Crystal	System	Method	Remark	Ga 1s binding energy shift without final-state effects, relative to the Ga average in the defect-free film [eV]	Ga 1s binding energy shift in the initial-state approximation, relative to the same atom without the defect [eV]
amorphous In-Ga-Zn oxide (In:Ga:Zn = 1:3:2)	Ga atom (bonded to 4 O; 3.52 Å from the defect) at interstitial H (charge -1; as H on metal; nearest metals Ga at 1.8 Å, Zn at 1.8 Å, Zn at 2.8 Å, In at 2.9 Å and Ga at 3.1 Å)	r2SCAN	not checked against measurements; a learned potential made the glass; usually not the lowest form at this charge; without the cell's charged background, about 0.2 eV higher per unit of positive charge; with the core hole its sign may differ	0.08	-0.08
amorphous 2:3:1 indium-gallium-zinc oxide	Ga atom (bonded to 4 O and 1 H; to 5 O without the defect; 1.85 Å from the defect) at interstitial H (charge -1; as H on metal; nearest metals In at 1.8 Å, Ga at 1.9 Å, In at 2.5 Å, Zn at 2.6 Å and In at 3.2 Å)	r2SCAN	not checked against measurements; a learned potential made the glass; usually not the lowest form at this charge; without the cell's charged background, about 0.2 eV higher per unit of positive charge; with the core hole its sign may differ	-0.03	0.16
amorphous In-Ga-Zn oxide (In:Ga:Zn = 1:4:1)	Ga atom (bonded to 4 O; 3.96 Å from the defect) at an O vacancy (charge 0; the missing O was bonded to 2 Ga and 1 Zn; nearest metals Ga at 1.5 Å, Ga at 1.6 Å, Zn at 2.7 Å, Ga at 3.0 Å and Ga at 3.5 Å)	r2SCAN	not checked against measurements; a learned potential made the glass; with the core hole its sign may differ	0.32	0.13
amorphous In-Ga-O with In:Ga = 1:2	Ga atom (neighbours O at 1.83, 1.88 and 1.91 Å; H at 1.52 Å; nearest metal Ga at 3.09 Å; 1.52 Å from the defect) at interstitial H (charge -1; as H on metal; nearest metals Ga at 1.5 Å, Ga at 2.8 Å, Ga at 3.0 Å, Ga at 3.3 Å and In at 3.4 Å)	r2SCAN	not checked against measurements; a learned potential made the glass; usually not the lowest form at this charge; without the cell's charged background, about 0.2 eV higher per unit of positive charge; with the core hole its sign may differ	-0.31	-0.47